second transition state in the aqueous cleavage of the Si-O bond of Si(CH3)(OH)2-OSiH3 (a cluster model of a low-k organosilicate) by F⁻, 6 further explicit waters, etchant at 1 mol/L, associative path; at this point: Si-O breaks by B3LYP-D4/C-PCM => internuclear distance of the scissile Si–O bond to the leaving group 2.303 Å, magnitude of the imaginary frequency ν‡ 179 1/cm
amorphous indium gallium zinc oxide with an atomic ratio of In:Ga:Zn = 2:1:2, O atom (bonded to 2 In and 1 Ga; 3.24 Å from the defect) at interstitial H (charge -1; as H on metal; nearest metals In at 1.8 Å, In at 2.0 Å, Zn at 2.4 Å, Zn at 2.7 Å and In at 3.2 Å) by LAK on r²SCAN geometries (remark: such values missed their lab check; a learned potential made the glass; usually not the lowest form at this charge) => NQCC C_Q for ¹⁷O 4.94 MHz
α-quartz germanium(IV) oxide, complex formed by a substitutional N impurity at the O site and a substitutional Y impurity at the Ge site, charge +1, spin 1/2, about C1 symmetry, nucleus: Ge with 4 O at 1.70 to 1.84 Å, 2.73 Å from the atom with the most spin by HSE (remark: a lower, rearranged state exists; the isotropic part lacks core polarization) => germanium-73 hyperfine tensor eigenvalue closest to zero 5.01 MHz, ⁷³Ge hyperfine principal value A2 (ordered by magnitude) 5.54 MHz, ⁷³Ge A-tensor eigenvalue of largest magnitude 5.93 MHz
α-cristobalite SiO2(101) surface with 4.9 single silanol groups per nm², band of the Hf-O stretch of OH bonded to Hf (mixed with the bend of OH bonded to Hf; the 2nd highest in wavenumber of 3 such; one mode per cell) at the reacting site before the step Hf-O-H* + ZnEt2 → Hf-O-ZnEt* + C2H6 (earlier: HfCl4 binds at O-H and loses Cl as HCl, then H2O replaces the grafted group's Cl with OH, releasing HCl (three times)), lateral cell size 1.6 nm² by rev-vdW-DF2 => average length of the stretching bonds 1.998 Å